Calculated properties

unsupported 5-cation-layer Hf0.5Zr0.5O2 (101) slab cleaved from the tetragonal P42/nmc phase, 3 HCl adsorbed on each side of the slab per 45 Å² cell, Hf and Zr on alternating planes, indexed to a 3.6 × 3.6 × 5.2 Å bulk cell by r2SCAN on r2SCAN+rVV10 geometries (remark: not checked against measurements; the bare film is only metastable; it may have no barrier to the lower form; only metastable) -> ΔE_ads per HCl vs. the bare slab (exothermic if negative) -1.334 eV
vacuum-separated ZrO2 (001) slab containing 6 cation planes and constructed from the non-centrosymmetric orthorhombic structure (space group Pca2_1), polar axis c, each side gains 1 H2O for every 27 Å² cell, face names follow the film's polarization when cut by one-shot HSE06 on r2SCAN+rVV10 orbitals and geometries (remark: the same calculation in r2SCAN+rVV10 missed its lab check; the film left that phase as it relaxed, and what it became depends on the search; rough, as the bare film leaves this phase) -> ΔE_ads per H2O vs. the bare slab (exothermic if negative) -1.478 eV